Compound	Symmetry	Case	Theory	Remark	Kink energy [meV]	Estimated mean kink–kink distance for noninteracting thermal kinks at T = 25 °C [nm]	Estimated mean kink–kink distance for noninteracting thermal kinks at T = 200 °C [nm]	Estimated mean kink–kink distance for noninteracting thermal kinks at T = 400 °C [nm]
cubic Ir (iridium)	Fm-3m, #225	kink in the step along [011] on the (100) surface, unreconstructed, from the vicinal (11 -2 1) surface with kinks 8.1 Å apart and terraces 9.9 Å wide	LDA on rescaled PBEsol geometries	the same calculation in r2SCAN+rVV10 missed its lab check	315	29000	310	31
Cu	Fm-3m	kink in the step along [011] on the (100) surface, unreconstructed, from the vicinal (29 -5 3) surface with kinks 10.1 Å apart and terraces 9.1 Å wide	LDA on rescaled PBEsol geometries	the same calculation in r2SCAN+rVV10 missed its lab check; not converged with the slab's thickness or the k-mesh	153	48	5.6	2.0